Calculations on rhombohedral VWTa₂C₄ [R3̄m] with PBEsol yield a reflectivity at 589 nm of 51.91 %, a n(589 nm) of 2.485, an imaginary part of the refractive index at 589 nm of 2.920, a n(193 nm) of 2.140 and an imaginary part of the refractive index at 193 nm of 2.378. Calculations on monoclinic K₂N₂F [C2/m] with r2SCAN yield a reflectivity at 589 nm of 0.172 %, a n(589 nm) of 0.929, an imaginary part of the refractive index at 589 nm of 0.036, a n(193 nm) of 1.525 and an imaginary part of the refractive index at 193 nm of 0.100.